DFT results

rev-vdW-DF2 predicts that Mo4S3Se4Te (P3m1) has an energy of formation of -0.73 eV/atom.